DFT results

crystal  symmetry  system  method  remark  result
LaCuS2  P21/c  interstitial S  r²SCAN with HSE06 band edges  further charges may be stable  transition level above valence band (0/-2) 1.68 eV; transition level below conduction band (0/-2) 0.51 eV
In(SeO₃)(OH)  P1̄, #2  vacant O site (Va_O), 2i site at (0.14, 0.16, 0.71)  HSE06  -  transition level above valence band (+2/+1) 1.35 eV; transition level below conduction band (+2/+1) 3.82 eV; transition level above valence band (+1/0) 2.47 eV; transition level below conduction band (+1/0) 2.69 eV
MgP₂O₆  C2/c, #15  vacant Mg site (Va_Mg), on the 4c site with fractional coordinates (0.25, 0.25, 0)  r²SCAN with HSE06 band edges  further charges may be stable  transition level above valence band (-1/-2) 3.10 eV; transition level below conduction band (-1/-2) 4.64 eV
BaTiO₃  C222₁, #20  vacant Ba site (Va_Ba), on the 8c site with fractional coordinates (0.01, 0.33, 0.1)  HSE06  -  transition level above valence band (+3/+2) 1.08 eV; transition level below conduction band (+3/+2) 2.52 eV; transition level above valence band (+2/-2) 1.19 eV; transition level below conduction band (+2/-2) 2.42 eV
CaAgScS₃  P2₁/m, #11  interstitial H atom (Hᵢ)  r²SCAN with HSE06 band edges  -  transition level above valence band (+1/-1) 1.14 eV; transition level below conduction band (+1/-1) 0.42 eV
Ge2SiS4  P21/c  interstitial H  DD-RSH-CAM  -  transition level above valence band (+1/-1) 1.79 eV; transition level below conduction band (+1/-1) 1.60 eV
SrMgSi  Pnma, #62  vacant Sr site (Va_Sr)  r²SCAN with HSE06 band edges  -  transition level above valence band (0/-1) 0.01 eV; transition level below conduction band (0/-1) 0.35 eV; transition level above valence band (-1/-2) 0.03 eV; transition level below conduction band (-1/-2) 0.32 eV
Rb₄Th₂(P₂Se₆)₃  P1̄, #2  F-on-Se substitution (F_Se), 2i site at (0.27, 0.03, 0.98)  HSE06  -  transition level above valence band (+1/-1) 1.42 eV; transition level below conduction band (+1/-1) 0.92 eV